crystal	system	method	remark	quadrupole coupling eQVzz/h of ⁶⁹Ga [MHz]	net spin on the atom (in its Voronoi cell) [electrons]
gallium nitride	P dopant on a N site paired with a Fe dopant on a Ga site, charge +1, spin 2, about C3v symmetry, nucleus: Ga with 3 N at 1.92 to 1.93 Å and 1 P at 2.26 Å, 3.71 Å from the atom with the most spin, mean of 3 alike	r2SCAN on HSE06 geometries	may be spin-contaminated	17.4	0.015